First-principles data

detailed balance with unit sticking on RPBE//rev-vdW-DF2 run on CH₂CHCCH adsorbate on Ru(101̄5) (remark: the same calculation in rev-vdW-DF2 missed its lab check on binding energies) finished: log10 of the rate constant for desorption in s⁻¹ at 200 °C = -10.7, log10 of the rate constant for desorption in s⁻¹ at 300 °C = -5.6, log10 of the rate constant for desorption in s⁻¹ at 400 °C = -1.9
transition-state theory on HSE06-D3(BJ)//r2SCAN+rVV10 with a CCSD(T) cluster correction run on Ge(111) with a single hydrogen atom chemisorbed on each first-layer germanium atom, etch step (*Ge)3GeH + HF(g) + H2O(g) → (*Ge)3GeF + H2(g) + H2O(g) (HF replacing H, with H2O as the proton's relay), 1.25 nm² cell (remark: r2SCAN+rVV10 missed its lab check on barriers) finished: log10(k/s⁻¹) for barrier crossing from the adsorbed state at 25 °C = -19.7, log10(k/s⁻¹) for barrier crossing from the adsorbed state at 250 °C = -6.7, log10(k/s⁻¹) for barrier crossing from the adsorbed state at 600 °C = 0.1
transition-state theory on optB88-vdW//r2SCAN+rVV10 run on clean W(110) surface, reaction HfCl4 → HfCl3* + Cl* at a full inhibitor layer of iodoethane (bound by EtI → C2H4* + I* + ½ H2; 2.7 per nm²), 1.48 nm² cell, gas at 10 Pa (remark: not checked against measurements; no saddle was found; the inhibitors move aside, over an unknown barrier; the product can fall back, so it assumes a further step that takes 1 s; the products lie above the transition state; with estimated vibrations) finished: log₁₀ of the net reaction rate per surface site (s⁻¹) at 150 °C, side reactions ignored = -10.8, log₁₀ of the net reaction rate per surface site (s⁻¹) at 250 °C, side reactions ignored = -11.4, log₁₀ of the net reaction rate per surface site (s⁻¹) at 350 °C, side reactions ignored = -11.8
r²SCAN run on non-crystalline Ga-Zn oxide of metal composition Ga:Zn = 2:1, O atom (bonded to 3 Ga; 2.59 Å from the defect) at an O vacancy (charge +2; the missing O was bonded to 3 Ga; nearest metals Ga at 2.2 Å, Ga at 2.2 Å, Ga at 2.8 Å, Ga at 3.3 Å and Zn at 3.4 Å) (remark: such values missed their lab check; a learned potential made the glass; includes a lasting rearrangement of the glass) finished: ¹⁷O quadrupole coupling constant (C_Q) = 6.54 MHz, electric-field-gradient (EFG) asymmetry η = 0.32
dielectric-dependent range-separated hybrid r2SCAN run on B on Sn's site in free-standing monolayer 1T-SnS2 (remark: one charge is never the lowest in HSE06 (negative U); such values missed their lab check) finished: (+1/0) donor level above the valence band = 2.29 eV, (+1/0) donor level below the conduction band = 1.30 eV, (+1/0) transition level referenced to vacuum = -5.74 eV, (0/−1) acceptor level above the valence band = 2.05 eV, (0/−1) acceptor level below the conduction band = 1.53 eV, (0/-1) transition level referenced to vacuum = -5.97 eV
r2SCAN+rVV10 run on polar Pca2_1 HfO₂(111) slab between the Mo faces of two MoN(0001) electrodes shorted together, 6 cation planes thick, NiAs-type MoN strained to fit the film, abrupt single-domain model, polarization counted from cubic fluorite (remark: not checked against measurements) finished: average out-of-plane polar displacement of cations relative to anions in the bulk = 0.17 Å
r2SCAN with half a core hole run on amorphous multicomponent oxide with In, Ga and Zn cations in a mole ratio of 4:1:1, O atom (neighbours Ga at 1.86 Å (which has 4 O), In at 2.05 Å (5 O), In at 2.10 Å (5 O)), defect-free, quenched sample 3, 1 eV broadening, energy scale calibrated to ZnO's measured peak (remark: such values missed their lab check; a learned potential made the glass) finished: leading-edge position of the O K-edge XAS at σ_abs = 0.25 Mb = 531.86 eV, O K-edge XAS centroid (528–548 eV) = 539.03 eV, oxygen K-edge absorption peak energy (1st of 3 peaks) = 534.8 eV, energy of the 2nd of 3 maxima in the oxygen K-edge X-ray absorption spectrum = 538.0 eV, hν at O K-edge XAS peak 3 of 3 = 543.0 eV
ωB97M-V//ωB97X-D3(BJ) run on gaseous GeH2(py), name: dihydrido(pyridine)germanium finished: Ge 4p character of the vertically ionized orbital = 60 %, Ge 4s character of the vertically ionized orbital = 21 %, H 1s character of the vertically ionized orbital = 15 %, root-mean-square (RMS) radius of the orbital from which the electron is removed in vertical ionization = 1.7 Å
r²SCAN run on two-dimensional CuInP₂S₆ monolayer of the CuInP₂S₆ type, at -1% biaxial strain, uniform polarization reversal at fixed lattice (remark: not checked against measurements) finished: switching barrier = 265.56 meV per 10-atom cell
PBE0-D3(BJ)//ωB97X-D3(BJ) run on product complex of the gas-phase ligand exchange Ti(N(CH3)2)4 + Al(CH3)3 → Ti(N(CH3)2)3(CH3) + Al(N(CH3)2)(CH3)2, singlet (remark: not checked against measurements) finished: relative enthalpy at 298 K (vs. separated reactants) = -107.8 kJ mol⁻¹
HSE06 on r2SCAN geometries run on Al-substituted 3C-SiC (F-43m) at a doping level of 1.5×10²¹ atoms/cm³ (3.12% of Si lattice positions), periodic array of neutral dopants, at the undoped r2SCAN lattice, no spin-orbit coupling (remark: not checked against measurements) finished: rms hole–defect scattering matrix element of the dopant multiplied by supercell volume Ω, for q = 0.72 Å⁻¹ at 0.16 eV from the valence band maximum = 33 eV Å³
r2SCAN with HSE06 band edges run on rutile (titanium dioxide), point defect Si_Ti, in the growth that favours it most, with chemical potentials relative to the elements of -1.65 eV for Si and -2.55 eV for Ti (remark: not checked against measurements) finished: defect formation energy of the +2 charge state for E_F at the valence band edge = 0.50 eV, defect formation energy of the +1 charge state for E_F at the valence band edge = 0.77 eV, defect formation energy of the 0 charge state for E_F at the valence band edge = 1.05 eV, formation energy with the Fermi level at midgap = 1.05 eV
r2SCAN + transition-state theory with a kT/h prefactor run on Si(001) surface covered with Si₄O₅N₂, Si dangling bond (backed by three Si, a centre of the Pb family) near the interface, 0.9 Å into the Si from interface 1, total charge 0, reaction: Si-H + HF → Si-F + H2 (remark: one path at one site in one model; not checked against measurements) finished: base-10 logarithm of the reverse rate constant (s⁻¹) including zero-point energy at 125 °C = -11.4, base-10 logarithm of the reverse rate constant (s⁻¹) including zero-point energy at 400 °C = -1.3
r²SCAN run on amorphous In-Ga oxide (In:Ga = 1:1), O atom (bonded to 3 Ga; 2.16 Å from the defect) at interstitial H (charge +1; as a hydroxyl; nearest metals In at 2.7 Å, In at 2.7 Å, In at 2.9 Å, Ga at 2.9 Å and In at 3.0 Å) (remark: not checked against measurements; a learned potential made the glass; without the cell's charged background, about 0.2 eV higher per unit of positive charge; with the core hole its sign may differ) finished: initial-state O 1s core-level binding energy shift relative to the O average in the defect-free film = 0.02 eV, initial-state ΔBE(O 1s) vs. the same atom without the defect = 0.09 eV
PBEsol run on Si(100)-(2×1) with 0.5 ML NH₂ and 0.5 ML H (one of each on every dimer, NH₂ all on one side of the row), band of the Si-H stretch of SiH bonded to three Si (one mode per cell) at the reacting site before the step N-H* + SiMe3(NMe2) → N-SiMe3* + HNMe2, 1.2 nm² cell (remark: not checked against measurements) finished: surface-normal component of the infrared intensity per cell = 17 km/mol
r2SCAN+rVV10 run on β-phase PbF₂(111), reaction Pb* + 2 F* + CH3OH(g) → Pb vacancy + PbF(OCH3)(g) + HF(g) at a top Pb atom (originally bonded to 7 F), 1.35 nm² cell (remark: this method missed its lab check on which materials etch; the vacancy's form may be peculiar to r2SCAN+rVV10) finished: energy change of the overall reaction per etched atom = 3.28 eV
HSE06 run on SrAu₂In₂ intermetallic in #62, r2SCAN structure, axes b < a < c finished: ballistic conductance per unit area across the (111) plane = 0.419 ×10¹⁵ S/m²
r2SCAN+rVV10 with HSE06 band edges run on rhombohedral molybdenum disulphide, point defect Ni_Mo (remark: such peaks were too low in GaN; this method missed its lab check on levels) finished: emission peak energy for radiative electron capture in charge state 0 = 0.82 eV
rev-vdW-DF2 on r2SCAN+rVV10 geometries run on In single atom + V_S(top) + V_S(bottom), nearest pair, in free-standing 1T-ZrS₂ monolayer (remark: not checked against measurements; the empty opening is metastable; assumes that the spin changes freely) finished: trans-sheet penetration energy barrier measured from the as-landed position = 1.35 eV
scalar-relativistic r2SCAN run on isolated He⁰–Kr⁰ atom pair, lowest electronic state found, the interaction energy over the bare nuclei's repulsion (remark: this method missed its lab check on noble gases' repulsion below 80 eV) finished: Coulomb screening factor for atoms 2.2 Å apart = 0.00104, Coulomb screening factor for atoms 2.4 Å apart = 0.000550, Coulomb screening factor for atoms 2.6 Å apart = 0.000284, Coulomb screening factor for atoms 2.8 Å apart = 0.000144, Coulomb screening factor for atoms 3 Å apart = 7.3e-05
r²SCAN run on monoclinic HfO₂ of space group P21/c with a cation-site Si fraction of 6.25%, dopants filling adjacent cation planes in sequence normal to the polar phase's b axis, stress-free, Hf30Si2O64 cell (remark: not checked against measurements) finished: energy relative to the polar orthorhombic Pca2_1 phase = -28.3 meV per formula unit
PBEsol on rescaled r2SCAN geometries run on Ir in Fm-3m, free-standing 0.63 nm diameter [110] nanowire, 6 atoms per repeat (remark: the relaxation wasn't fully converged; functionals differ widely on its moments) finished: density of states at the Fermi level = 2.27 states/(eV atom)
harmonic transition-state theory on optB88-vdW//rev-vdW-DF2 run on reaction Ti(N(CH3)2)2Cl2* → Ti(CH3NCH2)(N(CH3)2)Cl2* + H* on Al-terminated γ-TiAl(110) (remark: the same calculation in rev-vdW-DF2 missed its lab check on barriers) finished: log10 k_f(200 °C) in s⁻¹ = 0.0, log10 k_f(300 °C) in s⁻¹ = 2.3, log10 k_f(400 °C) in s⁻¹ = 4.0, base-10 logarithm of the per-site reverse rate constant in s⁻¹ at 300 °C and unit coverages = 1.4, log10 of the probability of reaction per surface impingement from the gas at 300 °C = 0.0
PBEsol run on Σ7 (321)[-111] symmetric tilt grain boundary in diamond-cubic C (remark: not checked against measurements) finished: grain boundary energy = 3.986 J/m^2